DFT results

the gas-phase reaction MoF4 → MoF3 + F by CCSD(T)//PBE0-D3(BJ) => reaction enthalpy at 298 K 426.5 kJ/mol
gas-phase reaction AgCp + H2O → Ag(OH) + CpH by CCSD(T)//PBE0-D3(BJ) (remark: not checked against measurements) => reaction enthalpy at 298 K 69.4 kJ/mol
reaction B(CH3)3(g) + Si2H6(g) → CH3B(CH3)SiH3(g) + SiH3CH3(g) by CCSD(T)//ωB97X-D3(BJ) (remark: not checked against measurements) => reaction enthalpy at 298 K 29.2 kJ/mol
insertion MoO2Cl2(g) + SiF2(g) → MoO2(SiClF2)Cl(g) by PBE0-D3(BJ)//ωB97X-D3(BJ) (remark: the same calculation in ωB97M-V missed its lab check on transition metals' reaction enthalpies; a species has a lower, rearranged form) => reaction enthalpy at 298 K -117.3 kJ/mol
the gas-phase reaction Sn(OtBu)2 → Sn(OH)(OtBu) + Me2C=CH2 by ωB97M(2)//PBE0-D3(BJ) (remark: not checked against measurements) => reaction enthalpy at 298 K 61.2 kJ/mol
gas-phase reaction W(C6H6)2 → W(C6H6) + C6H6 by optB88-vdW//PBE0-D3(BJ) (remark: not checked against measurements; a ground state's spin is unsure) => reaction enthalpy at 298 K 378.8 kJ/mol
gas-phase reaction Zr(NEtMe)(OMe)3 → Zr(NHMe)(OMe)3 + C2H4 by r²SCAN-D4//PBE0-D3(BJ) (remark: not checked against measurements) => reaction enthalpy at 298 K 90.8 kJ/mol
gas-phase reaction SnH3(NiPr2) → SnH3(NHiPr) + propene by PBE0-D3(BJ) (remark: not checked against measurements) => reaction enthalpy at 298 K 70.9 kJ/mol, reaction entropy at 298 K and 1 bar 192 J/(mol K)